InAs (F4̄3m, #216), Sn_As at the (111) CTB, twinned by rotation, not reflection, net charge -1 | r2SCAN meta-GGA (remark: not checked against measurements) | dopant segregation energy at the site closest to the fault plane, taken from the side of the polar fault with the lower dopant energy, negative values meaning segregation is favored 0.009 eV | dopant segregation energy at the most favorable site near the fault, taken from the side of the polar fault with the lower dopant energy, negative values meaning segregation is favored 0.005 eV
Rh (Fm3̄m, #225), Si_Rh at the (111) intrinsic stacking fault | RPBE on r²SCAN geometries (remark: not checked against measurements) | segregation energy at the site closest to the fault plane (negative = bound) -0.109 eV
Cu (Fm3̄m, #225), Ni_Cu at the (111) intrinsic stacking fault | r2SCAN meta-GGA (remark: not checked against measurements) | segregation energy at the site closest to the fault plane (negative = bound) 0.027 eV | segregation energy at the lowest-energy site near the fault (negative = bound) -0.005 eV
Ru (Fm3̄m, #225), interstitial H atom at a coherent twin interface on the (111) plane | r2SCAN meta-GGA (remark: not checked against measurements) | E_seg at the most favorable fault site, negative for attraction to the fault 0.169 eV | segregation energy at the lowest-energy site near the fault (negative = bound) 0.015 eV